Simulation summary

At the PBEsol level, a neutral S vacancy (site 1 of 6) in MgZn2S3 (P3m1) (36-atom cell) shows a mean radial shift ⟨Δr⟩ of the defect's first neighbours (negative if inward) of -0.213 Å and a largest host-atom relaxation distance of 0.486 Å.

At the PBE level, a neutral Si monovacancy (V_Si) in B20 cobalt monosilicide (supercell of 32 atoms) shows a mean radial shift ⟨Δr⟩ of the defect's first neighbours (negative if inward) of -0.018 Å and a largest host-atom relaxation distance of 0.087 Å.

At the PBEsol level, a neutral Au-on-In antisite (site 1 of 3) in Au2In3Sn (R3m) (24-atom cell) shows a mean radial shift ⟨Δr⟩ of the defect's first neighbours (negative if inward) of 0.054 Å and a largest host-atom relaxation distance of 0.116 Å.

At the PBE level, a neutral Ge vacancy (site 2 of 2) in Ge (P43212) (24-atom cell) shows a mean radial shift ⟨Δr⟩ of the defect's first neighbours (negative if inward) of 0.156 Å and a largest host-atom relaxation distance of 0.826 Å.

According to r2SCAN, a neutral Cu monovacancy (V_Cu) in S-phase Al2CuMg (supercell of 32 atoms) has a mean radial shift ⟨Δr⟩ of the defect's first neighbours (negative if inward) of -0.024 Å and a largest host-atom relaxation distance of 0.108 Å.

According to PBE, a neutral Be vacancy (site 1 of 3) in Be12Pt (I4/mmm) (52-atom cell) has a mean radial shift ⟨Δr⟩ of the defect's first neighbours (negative if inward) of -0.009 Å and a largest host-atom relaxation distance of 0.319 Å.

According to r2SCAN, a neutral Al monovacancy (V_Al) in rhombohedral yttrium monoaluminate (YAlO3) (No. 155) (supercell of 40 atoms) has a mean radial shift ⟨Δr⟩ of the defect's first neighbours (negative if inward) of 0.299 Å and a largest host-atom relaxation distance of 1.115 Å.

According to PBE, a neutral Ga monovacancy (V_Ga) (site 3 of 6) in monoclinic AsGa6P5 (No. 8) (supercell of 36 atoms) has a mean radial shift ⟨Δr⟩ of the defect's first neighbours (negative if inward) of 0.017 Å and a largest host-atom relaxation distance of 0.565 Å.

At the PBE level, a neutral Ta vacancy in TaNbN2 (Imm2) (32-atom cell) shows a mean radial shift ⟨Δr⟩ of the defect's first neighbours (negative if inward) of 0.119 Å and a largest host-atom relaxation distance of 0.144 Å.

At the PBEsol level, a neutral In monovacancy (V_In) in cubic AsIn4N3 (No. 215) (supercell of 32 atoms) shows a mean radial shift ⟨Δr⟩ of the defect's first neighbours (negative if inward) of -0.759 Å and a largest host-atom relaxation distance of 2.174 Å.

According to PBE, a neutral P-on-Br antisite (P_Br) (2-fold site) in tetragonal Br3PSc2 (No. 123) (supercell of 24 atoms) has a mean radial shift ⟨Δr⟩ of the defect's first neighbours (negative if inward) of -0.151 Å and a largest host-atom relaxation distance of 0.189 Å.

At the r2SCAN level, a neutral Ga-on-Cu antisite (Ga_Cu) (site 1 of 2) in hexagonal Cu6GaSn intermetallic (No. 187) (supercell of 24 atoms) shows a mean radial shift ⟨Δr⟩ of the defect's first neighbours (negative if inward) of 0.036 Å and a largest host-atom relaxation distance of 0.095 Å.

According to PBE, a neutral S monovacancy (V_S) (site 1 of 4) in triclinic mercury zinc gallium sulfide HgZnGa4S8 (No. 1) (supercell of 28 atoms) has a mean radial shift ⟨Δr⟩ of the defect's first neighbours (negative if inward) of -0.060 Å and a largest host-atom relaxation distance of 0.552 Å.

According to PBE, a neutral C monovacancy (V_C) in tetragonal CSi3 (No. 115) (supercell of 32 atoms) has a mean radial shift ⟨Δr⟩ of the defect's first neighbours (negative if inward) of -0.071 Å and a largest host-atom relaxation distance of 0.329 Å.

At the PBEsol level, a neutral Sn-on-Pb antisite (Sn_Pb) (site 1 of 2) in monoclinic lead tin telluride Pb4SnTe5 (No. 12) (supercell of 30 atoms) shows a mean radial shift ⟨Δr⟩ of the defect's first neighbours (negative if inward) of -0.052 Å and a largest host-atom relaxation distance of 0.063 Å.

At the PBE level, a neutral Ga monovacancy (V_Ga) in rhombohedral gallium(III) fluoride (GaF3) (No. 167) (supercell of 32 atoms) shows a mean radial shift ⟨Δr⟩ of the defect's first neighbours (negative if inward) of -0.009 Å and a largest host-atom relaxation distance of 0.604 Å.

At the PBEsol level, a neutral Pd-on-Li antisite (Pd_Li) in Heusler GaLiPd2 (supercell of 32 atoms) shows a mean radial shift ⟨Δr⟩ of the defect's first neighbours (negative if inward) of 0.071 Å and a largest host-atom relaxation distance of 0.071 Å.

According to PBE, a neutral Li-on-Ge antisite (Li_Ge) in tetragonal BGeLiO4 (No. 82) (supercell of 35 atoms) has a mean radial shift ⟨Δr⟩ of the defect's first neighbours (negative if inward) of 0.146 Å and a largest host-atom relaxation distance of 0.203 Å.

According to PBE, a neutral Ge-on-Si antisite in Sn2GeSi (P3m1) (36-atom cell) has a mean radial shift ⟨Δr⟩ of the defect's first neighbours (negative if inward) of 0.059 Å and a largest host-atom relaxation distance of 0.064 Å.

At the PBE level, a neutral Rb monovacancy (V_Rb) in rhombohedral ordered Cs0.5Rb0.5I (No. 166) (supercell of 28 atoms) shows a mean radial shift ⟨Δr⟩ of the defect's first neighbours (negative if inward) of 0.259 Å and a largest host-atom relaxation distance of 0.276 Å.

At the PBE level, a neutral Fe monovacancy (V_Fe) in marcasite-type iron diselenide (supercell of 24 atoms) (remark: doubtful) shows a mean radial shift ⟨Δr⟩ of the defect's first neighbours (negative if inward) of 0.040 Å and a largest host-atom relaxation distance of 0.068 Å.

At the r2SCAN level, a neutral C monovacancy (V_C) in monoclinic CHf3N2 (No. 12) (supercell of 30 atoms) shows a mean radial shift ⟨Δr⟩ of the defect's first neighbours (negative if inward) of 0.068 Å and a largest host-atom relaxation distance of 0.084 Å.

At the PBE level, a neutral Al-on-Ga antisite (Al_Ga) (site 2 of 2) in trigonal gallium aluminum arsenide Ga2AlAs3 (No. 156) (supercell of 24 atoms) shows a mean radial shift ⟨Δr⟩ of the defect's first neighbours (negative if inward) of -0.013 Å and a largest host-atom relaxation distance of 0.013 Å.

According to PBE, a neutral O monovacancy (V_O) (site 1 of 2) in paramelaconite (Cu4O3) (supercell of 28 atoms) has a mean radial shift ⟨Δr⟩ of the defect's first neighbours (negative if inward) of -0.097 Å and a largest host-atom relaxation distance of 0.263 Å.

At the PBE level, a neutral O monovacancy (V_O) (site 1 of 2) in tetragonal niobium(IV) oxide (NbO2) (No. 88) (supercell of 24 atoms) shows a mean radial shift ⟨Δr⟩ of the defect's first neighbours (negative if inward) of -0.041 Å and a largest host-atom relaxation distance of 0.318 Å.

At the PBE level, a neutral Cd monovacancy (V_Cd) in tetragonal cadmium monosulfide (CdS) (No. 119) (biaxial ε_∥ = -0.5% on (001), 32 atoms/cell) shows a mean radial shift ⟨Δr⟩ of the defect's first neighbours (negative if inward) of -0.077 Å and a largest host-atom relaxation distance of 0.079 Å.

At the PBEsol level, a neutral Y-on-Sc antisite (Y_Sc) in monoclinic yttrium scandium aluminum nitride YSc2Al3N6 (No. 12) (supercell of 36 atoms) shows a mean radial shift ⟨Δr⟩ of the defect's first neighbours (negative if inward) of 0.075 Å and a largest host-atom relaxation distance of 0.185 Å.

According to PBE, a neutral Si-on-Ge antisite (Si_Ge) in rhombohedral ordered Ge1.5Si1.5N4 (No. 166) (supercell of 28 atoms) has a mean radial shift ⟨Δr⟩ of the defect's first neighbours (negative if inward) of -0.065 Å and a largest host-atom relaxation distance of 0.069 Å.

At the r2SCAN level, a neutral Hg vacancy in potarite (PdHg) (P4/mmm) (32-atom cell) shows a mean radial shift ⟨Δr⟩ of the defect's first neighbours (negative if inward) of -0.042 Å and a largest host-atom relaxation distance of 0.164 Å.

At the rVV10 level, a neutral Mo-on-Se antisite (next to 3 Mo) in WMoS2Se2 (P3m1) (under -1.5% of biaxial strain in the (0001) plane, 24-atom cell) shows a mean radial shift ⟨Δr⟩ of the defect's first neighbours (negative if inward) of -0.020 Å and a largest host-atom relaxation distance of 0.045 Å.

At the PBE level, a neutral Y vacancy (next to 3 Ge) in Y10Ge3Si3 (P-62m) (32-atom cell) shows a mean radial shift ⟨Δr⟩ of the defect's first neighbours (negative if inward) of 0.101 Å and a largest host-atom relaxation distance of 0.205 Å.

According to LDA, a neutral Cd monovacancy (V_Cd) in cadmoselite (cadmium(II) selenide) (supercell of 36 atoms) has a mean radial shift ⟨Δr⟩ of the defect's first neighbours (negative if inward) of -0.247 Å and a largest host-atom relaxation distance of 0.290 Å.